Calculated properties

Ag6 As1 P1 S8 in Pm; r2SCAN; mean electron effective mass: 0.24 electron masses